DFT results

HSE06+D3 run on trigonal Bi2STeCl2 (P3m1) (remark: without LO-TO splitting) finished: ω_max(Γ) = 252 1/cm